Task: estimate the r²SCAN result for YPt3Zn2 (P63/mmc).
Answer: ΔE_f -0.9 eV atom⁻¹

Task: estimate the r2SCAN+rVV10 result for K3Sc3NpS8 (R-3m).
Answer: ΔE_f -2.0 eV atom⁻¹

Q: What does r²SCAN give for Mg4AuSn2 (Cmmm)?
A: The ΔE_f is -0.2 eV atom⁻¹.

Q: What does r2SCAN+rVV10 give for ordered Cs0.5Rb0.125K0.375Cl (R-3m)?
A: The ΔE_f is -2.3 eV atom⁻¹.

Q: What does r2SCAN+rVV10 give for grumiplucite (Bi2HgS4) (C2/m)?
A: The ΔE_f is -0.4 eV atom⁻¹.

Q: What does r2SCAN+rVV10 give for Tl2TaBr4Cl2 (C2/m)?
A: The ΔE_f is -1.2 eV atom⁻¹.

Task: estimate the r²SCAN result for Fe3Al3Si2 (P-1).
Answer: ΔE_f -0.2 eV atom⁻¹

Q: What does r2SCAN+rVV10 give for LiCaPuCl6 (P-31c)?
A: The ΔE_f is -2.5 eV atom⁻¹.